According to WC, a SrCuCrAs2(100) slab (I-4m2) (thickness t = 6.0 Å) has a N(E) within ~0.2 eV of E_F of 0.440 states/eV per atom, a spin polarization ratio near the Fermi energy of 64.95 % and a max. atomic spin moment m_s of 3.379 μ_B.